First-principles data

Crystal; Space group; Case; Method; Remark; Substitutional energy [eV]
Ti4AuGa3; P4/mmm; Sn substituting for Ga (site 2 of 2), 1 in 12; r²SCAN+SOC; doubtful: it includes the strain energy of another functional's geometry; 0.7